Task: estimate the r2SCAN result for B on N's site in wurtzite InN (space group P63mc).
Answer: QTAIM charge of the B atom with the defect in the +2 charge state 0.91 e